DFT results

At the r²SCAN level, an In atom (neighbours O at 2.09, 2.10, 2.14, 2.23, 2.26 and 2.51 Å; nearest metal Ga at 2.99 Å; 2.77 Å from the defect) at interstitial H (charge +1; as a hydroxyl; nearest metals Ga at 2.3 Å, Zn at 2.5 Å, Zn at 2.7 Å, In at 2.8 Å and In at 3.5 Å) in a-InGaZnO4 (cooling rate 270 K/ps) (remark: not checked against measurements; a learned potential made the glass; includes a lasting rearrangement of the glass; without the cell's charged background, about 0.2 eV higher per unit of positive charge; with the core hole its sign may differ) shows an initial-state contribution to the In 1s binding energy shift from the average over In atoms in the defect-free film of 0.00 eV and a change in the atom's initial-state In 1s binding energy on introducing the defect of 0.37 eV.
According to r²SCAN, an In atom (bonded to 5 O; 3.76 Å from the defect) at an O vacancy holding two H (charge +2; as one H on metal and a hydroxyl; the missing O was bonded to 4 In; nearest metals In at 2.1 Å, In at 2.3 Å, In at 2.6 Å, In at 2.6 Å and In at 3.3 Å) in amorphous 4:2:3 indium-gallium-zinc oxide (remark: not checked against measurements; a learned potential made the glass; without the cell's charged background, about 0.2 eV higher per unit of positive charge; with the core hole its sign may differ) has an initial-state contribution to the In 1s binding energy shift from the average over In atoms in the defect-free film of -0.10 eV and a change in the atom's initial-state In 1s binding energy on introducing the defect of -0.05 eV.
According to r²SCAN, an In atom (bonded to 5 O; 2.78 Å from the defect) at interstitial H (charge +1; as a hydroxyl; nearest metals In at 2.5 Å, Ga at 2.6 Å, In at 2.7 Å, In at 2.7 Å and In at 2.8 Å) in amorphous 3:1:1 indium-gallium-zinc oxide (remark: not checked against measurements; a learned potential made the glass; without the cell's charged background, about 0.2 eV higher per unit of positive charge; with the core hole its sign may differ) has an initial-state contribution to the In 1s binding energy shift from the average over In atoms in the defect-free film of 0.22 eV and a change in the atom's initial-state In 1s binding energy on introducing the defect of 0.12 eV.
According to r²SCAN, an In atom (neighbours O at 2.06, 2.08, 2.08, 2.19 and 2.52 Å; nearest metal In at 3.01 Å; 2.3 Å from the defect) at an O vacancy (charge +2; the missing O was bonded to 1 In and 3 Zn; nearest metals Zn at 2.2 Å, In at 2.3 Å, Zn at 2.5 Å, Zn at 2.5 Å and Zn at 3.4 Å) in amorphous 3:1:2 indium-gallium-zinc oxide (remark: not checked against measurements; a learned potential made the glass; without the cell's charged background, about 0.2 eV higher per unit of positive charge; with the core hole its sign may differ) has an initial-state contribution to the In 1s binding energy shift from the average over In atoms in the defect-free film of 0.80 eV and a change in the atom's initial-state In 1s binding energy on introducing the defect of 0.80 eV.
At the r²SCAN level, an In atom (neighbours O at 2.05, 2.10, 2.11, 2.16, 2.25 and 2.36 Å; nearest metal Ga at 3.00 Å) in a-InGaO (In:Ga = 1:5) (defect-free quenched configuration #1) (remark: not checked against measurements; a learned potential made the glass) shows an initial-state contribution to the In 1s binding energy shift from the average over In atoms in the defect-free film of -0.44 eV.
According to r²SCAN, an In atom (bonded to 5 O; 2.82 Å from the defect) at interstitial H (charge -1; as H on metal; nearest metals In at 2.0 Å, In at 2.0 Å, In at 2.6 Å, In at 2.8 Å and In at 3.4 Å) in amorphous In2O3 (remark: not checked against measurements; a learned potential made the glass; usually not the lowest form at this charge; without the cell's charged background, about 0.2 eV higher per unit of positive charge; with the core hole its sign may differ) has an initial-state contribution to the In 1s binding energy shift from the average over In atoms in the defect-free film of 0.10 eV and a change in the atom's initial-state In 1s binding energy on introducing the defect of 0.06 eV.
According to r²SCAN, an In atom (bonded to 5 O and 1 H; to 6 O without the defect; 1.89 Å from the defect) at an O vacancy holding two H (charge 0; as two H on metals; the missing O was bonded to 2 In and 1 Ga; nearest metals Ga at 1.8 Å, In at 2.1 Å, Zn at 3.0 Å, In at 3.2 Å and Zn at 3.4 Å) in amorphous In-Ga-Zn oxide (In:Ga:Zn = 5:1:6) (remark: not checked against measurements; a learned potential made the glass; includes a lasting rearrangement of the glass; with the core hole its sign may differ) has an initial-state contribution to the In 1s binding energy shift from the average over In atoms in the defect-free film of 0.33 eV and a change in the atom's initial-state In 1s binding energy on introducing the defect of -0.20 eV.
According to r²SCAN, an In atom (bonded to 6 O; to 5 O without the defect; 2.90 Å from the defect) at interstitial H (charge +1; as a hydroxyl; nearest metals Zn at 2.3 Å, Zn at 2.4 Å, Ga at 2.5 Å, In at 2.9 Å and In at 2.9 Å) in amorphous In-Ga-Zn oxide (In:Ga:Zn = 2:1:3) (remark: not checked against measurements; a learned potential made the glass; without the cell's charged background, about 0.2 eV higher per unit of positive charge; with the core hole its sign may differ) has an initial-state contribution to the In 1s binding energy shift from the average over In atoms in the defect-free film of -0.46 eV and a change in the atom's initial-state In 1s binding energy on introducing the defect of 0.22 eV.